First-principles data

At the r2SCAN level, a freestanding sheet of Ga3TeSeS shows a formation energy per atom of -0.6 eV/atom.

According to PET-OMat-S (machine-learned potential), FePtNi (I4mm, No. 107) has a formation energy per atom of -0.1 eV/atom.

According to PBE+D3(BJ), CdI2-type HfSe2 has a formation energy per atom of -1.3 eV/atom.

At the SevenNet-0+D3(BJ) (machine-learned potential) level, Y4P2O3 (P-6m2, No. 187) shows a formation energy per atom of -2.5 eV/atom.

According to rev-vdW-DF2, WReS4 (P-6m2) has a formation energy per atom of -0.7 eV/atom.

According to PET-OMat-S (machine-learned potential), HfWNb2Si4 (Pm) has a formation energy per atom of -0.5 eV/atom.

According to r2SCAN, AuMnS2 (R-3m, No. 166) (remark: doubtful: it includes the strain energy of another functional's geometry) has a formation energy per atom of -0.5 eV/atom.

According to MACE-MPA-0 (machine-learned potential), CoPtNi (P3m1, No. 156) has a formation energy per atom of 0.0 eV/atom.

At the r2SCAN level, TiNb3Co8 (P-4m2, No. 115) (remark: doubtful: it includes the strain energy of another functional's geometry) shows a formation energy per atom of 0.0 eV/atom.

At the PBE level, SnSi2Ge3 (I-4m2, No. 119) shows a formation energy per atom of 0.1 eV/atom.

At the PW91 level, Zr8Al2C3N3 (P-3m1, No. 164) (remark: doubtful: it includes the strain energy of another functional's geometry) shows a formation energy per atom of -1.2 eV/atom.

At the PBE level, Nd3Mn2Sn7 (Cmmm, No. 65) shows a formation energy per atom of -0.4 eV/atom.

According to SCAN, nickeline (NiAs) (P63/mmc, No. 194) (remark: doubtful: it includes the strain energy of another functional's geometry) has a formation energy per atom of -0.3 eV/atom. In experiments on it, the formation enthalpy is -73.3 kJ/mol (298.15 K).

According to PBE+U, BiFeO2F2 (C2/c) has a formation energy per atom of -2.2 eV/atom.

According to PET-OMat-S (machine-learned potential), TiNbGe2Si2 (C2) has a formation energy per atom of -0.4 eV/atom.

At the rVV10 level, Cd2SSe (P4/nmm, No. 129) shows a formation energy per atom of -0.6 eV/atom.